{"compound": "Si3PH9", "space_group": "P2_1/c", "method": "r²SCAN+rVV10", "shear modulus G [GPa]": 4.3, "elastic modulus (E) [GPa]": 10.7, "lateral contraction ratio ν": 0.24, "D_calc [g/cm³]": 1.17, "K [GPa]": 6.7, "A^U": 1.0}
{"compound": "Y2MgCo2", "space_group": "Cmmm", "method": "DFT-r2SCAN", "maximum spin moment within an atomic sphere [Bohr magnetons]": 1.54}